Cd4S2TeSe (Pm), Pm order with 46% unlike pairs; SevenNet-0 (machine-learned potential); volume 29 Å³/atom
rhombohedral gallium aluminum nitride GaAlN₂ (No. 160); PET-OMAD-S (machine-learned potential); volume 11 Å³/atom
rock-salt SrTe (Fm-3m); r2SCAN+D3(BJ); volume 37 Å³/atom
CrMoC2 (P4/mmm); PET-OMat-S (machine-learned potential); volume 10 Å³/atom